compound	symmetry	system	functional	remark	result
cyclo[CH2CH2CH2CHCHCH](ads) on Co(0001)	-	-	rev-vdW-DF2	this method missed its lab check	formation energy with CH4(g) and H2(g) as reference states 4.39 eV
W	Im-3m	substitutional Mo on the W site at the 1/2⟨111⟩ screw dislocation, Burgers vector 1/2⟨111⟩, line along ⟨111⟩, one defect per 8.2 Å of line	r2SCAN on PBEsol geometries	this method missed its lab check	defect–dislocation interaction energy, with attraction counted as positive 0.05 eV